[RPBE ΔSCF on r2SCAN+rVV10 geometries] clean Ru(0001) surface, surface Ru atom (bonded to 9 Ru, and to Cl of the adsorbate; level with the adsorbate-free surface's top heavy atom) beside intact adsorbed SiMe3Cl, areal coverage of 0.99 per square nanometer (remark: its lab check passed, but had no case like this; at best metastable, as a reacted form is lower): core-level Ru 3d5/2 binding energy (from the Fermi level, calibrated to one measured line) = 279.72 eV, core-level Ru 3d5/2 binding-energy shift (relative to the substrate's own line) = -0.27 eV
[transition-state theory on r2SCAN+rVV10] hydroxylated MgO(111) with 13.1 bridging OH groups nm⁻², reaction OH* + aniline → NHPh* + H2O (surface group's replacement), surface supercell of 0.91 nm² (remark: not checked against measurements; a lower path may exist; the product isn't quite the equation's): log10 of the rate constant of crossing the barrier in s⁻¹ (from the adsorbed state, 100 °C) = -22.0, log10 of the rate constant of crossing the barrier in s⁻¹ (from the adsorbed state, 200 °C) = -14.7, log10 of the rate constant of crossing the barrier in s⁻¹ (from the adsorbed state, 300 °C) = -10.0, log10 of the rate constant of crossing the barrier in s⁻¹ (from the adsorbed state, 400 °C) = -6.7
[PBEsol (partly with r2SCAN force constants) + T-matrix and Boltzmann transport] beta-Si3N4, erbium substitutional on silicon (Er_Si), defect charge -1, conc. 1E20 cm-3, w/o free-carrier scattering, directional avg. (remark: the same calculation in r2SCAN missed its lab check on dopants that give free carriers; this method makes the pure crystal's conductivity far too high): lattice thermal conductivity at 300 K (with only the defect's mass change) = 60.9 W/(m K)
[r2SCAN with semicore states] amorphous InGaZnO_x (In/Ga/Zn molar ratio 1/1/4), Zn atom (bonded to 5 O at 2.03 to 2.31 Å), quenched structure 1, no defects (remark: such values missed their lab check; a learned potential made the glass): quadrupole coupling C_Q of ⁶⁷Zn = 28.7 MHz
[r2SCAN] low-density amorphous InGaZnO4 (5.53 g/cm³), O atom (bonded to 2 In and 1 Zn; 2.98 Å from the defect) at interstitial H (charge -1; as H on metal; nearest metals In at 1.9 Å, In at 2.3 Å, Ga at 3.2 Å, In at 3.2 Å and In at 3.3 Å) (remark: such values missed their lab check; a learned potential made the glass; usually not the lowest form at this charge): quadrupole coupling C_Q of ¹⁷O = -2.79 MHz, field-gradient asymmetry η = 0.62
[r2SCAN] GaAs (space group F-43m), ordered alloy with Sc on 1 of 8 Ga sites, neutral Ga7ScAs8 cell of symmetry F-43m, in tension along [111], other stresses relaxed: transverse strain (along [1-10], at 1% tensile strain) = -0.2 %, transverse strain (along [1-10], at 2.5% tensile strain) = -0.6 %, transverse strain (along [1-10], at 5% tensile strain) = -1.1 %, transverse strain (along [1-10], at 7.5% tensile strain) = -1.5 %, transverse strain (along [1-10], at 10% tensile strain) = -1.8 %, transverse strain (along [1-10], at 12.5% tensile strain) = -2.1 %
[detailed balance with unit sticking on rev-vdW-DF2] cyclo[CH(CH2CH3)CH2CH2CH2CH2] adsorbed on Co(0001) (remark: this method missed its lab check on binding energies): log10 of the desorption rate constant in s⁻¹ (200 °C) = 9.2, log10 of the desorption rate constant in s⁻¹ (300 °C) = 10.4, log10 of the desorption rate constant in s⁻¹ (400 °C) = 11.3
[rev-vdW-DF2//r2SCAN+rVV10] F-terminated α-Al2O3(0001) (10.2 F/nm²), ligand transfer F* + TiCl4 → Cl* + TiFCl3, which hands Cl to a top Al atom (originally bonded to 2 O and 2 F), cell area 1.37 nm² (remark: not checked against measurements; the starting site has a lower form): adsorption energy before reaction (negative if bound) = -0.63 eV, reaction energy (from the separated reactants to the separated products) = 0.00 eV, reaction energy (from the separated reactants to the adsorbed products, before desorption) = -0.70 eV, desorption energy of the gaseous product = 0.70 eV